DFT results

Formula, Space group, System, Functional, avg. distance from Ga to its 12 NNs [Å]
Cr2Co2AlGa, Amm2, 1 + 1 superlattice, PBEsol, 2.575